* polar o-phase (Pca21) Hf0.5Zr0.5O2 (010) film with 6 layers of metal ions and vacuum on both sides, alternating hafnium and zirconium planes, polar along c, oxygen atoms added in peroxide form, 2 for every 27 Å² of each face: r2SCAN+rVV10 (remark: not checked against measurements; rough) singlet-to-triplet excitation energy 3.3 eV
* isolated slab with 8 metal-atom layers built from bulk P42/nmc ZrO2 in the (112) orientation, indices referred to a 3.6 × 3.6 × 5.2 Å cell, 1 O adsorbed as peroxide per 37 Å² surface cell on each side: r2SCAN+rVV10 (remark: not checked against measurements; rough) singlet-to-triplet excitation energy 3.5 eV
* isolated slab with 5 metal-atom layers built from bulk P42/nmc HfO2 in the (101) orientation, indices referred to a 3.6 × 3.6 × 5.2 Å cell, 4 O adsorbed as peroxide per 45 Å² surface cell on each side: r2SCAN+rVV10 (remark: not checked against measurements; the film left that phase as it relaxed, and what it became depends on the search; rough) singlet-to-triplet excitation energy 3.7 eV
* (0001)-cut slab of B4 (wurtzite, P63mc) GaN with 5 cationic layers and vacuum on both sides, unpassivated: r2SCAN+rVV10 (remark: not checked against measurements; unsure, as the film's gap is nearly or fully closed in r2SCAN+rVV10; only metastable; rough) singlet-to-triplet excitation energy 1.2 eV